Task: estimate the PBE0-D3(BJ)/SMD//B3LYP-D4 with no outer waters result for the aqueous conversion of [Sn(H3SiO4)(OH)3(H2O)2] (distorted octahedral, singlet, ligand bound by 1 O, protonated at O ×3) to [Sn(H3SiO4)(OH)3(H2O)] (trigonal bipyramidal, singlet, ligand bound by 1 O, protonated at O ×3) (balanced by liquid water; ligand, in any protonation state: silicate) (remark: not checked against measurements).
Answer: standard Gibbs energy change at 25 °C 5.5 kJ/mol

Q: What does LC-ωPBE-D3(BJ)/SMD//B3LYP-D4 with no outer waters give for the aqueous conversion of [MoO2(PO4)(OH)(H2O)]²⁻ (distorted octahedral, singlet, ligand bound by 2 phosphoryl O) to [MoO3(HPO4)(H2O)]²⁻ (octahedral, singlet, ligand bound by 2 phosphoryl O, protonated at phosphoryl O) (balanced by liquid water; ligand, in any protonation state: phosphate) (remark: not checked against measurements)?
A: The standard Gibbs energy change at 25 °C is 5.7 kJ/mol.

Task: estimate the r²SCAN-D4/SMD//B3LYP-D4 with no outer waters result for the aqueous conversion of [Fe(C6H5O2)(H2O)4]²⁺ (octahedral, sextet, ligand bound by 1 phenolic O and 1 phenolic OH, protonated at coordinated phenolic O) to [Fe(C6H5O2)(H2O)5]²⁺ (octahedral, sextet, ligand bound by 1 phenolic O, protonated at phenolic O) (balanced by liquid water; ligand, in any protonation state: catecholate) (remark: not checked against measurements; a ligand is largely a radical, so the oxidation state is only formal).
Answer: standard Gibbs energy change at 25 °C -6.0 kJ/mol

Q: What does ωB97M-V/SMD//B3LYP-D4 with no outer waters give for the aqueous conversion of [Co(NH3)5(H2O)]²⁺ (octahedral, quartet) to [Co(NH3)5]²⁺ (trigonal bipyramidal, quartet) (balanced with H2O(l)) (remark: not checked against measurements)?
A: The standard Gibbs energy change at 25 °C is 11.7 kJ/mol.